First-principles data

PBE+U gives Ba3YFeO6 (R-3c) a lattice constant a of 10.41 Å and a lattice constant c of 11.64 Å.
PBE+U predicts that Eu₂InSi₂ (P4/mbm) has a lattice constant a of 7.336 Å and a lattice constant c of 4.727 Å.
GGA-PBEsol gives In2Cu (Fm-3m) (at 20 GPa, started as Fm-3m) a lattice constant a of 5.894 Å, a density of 9.509 g/cm³, a mean distance to the nearest neighbour of 2.552 Å and a shortest distance from Cu to another atom of 2.552 Å.
r²SCAN gives Ti2N2O (Cmc21) (-2% biaxial strain in the (100) plane) a lattice constant a of 10.21 Å, a lattice constant b of 5.897 Å, a lattice constant c of 5.326 Å, a density of 2.895 g/cm³, a mean distance to the nearest neighbour of 1.849 Å and a shortest distance from N to its first shell of neighbours of 1.893 Å.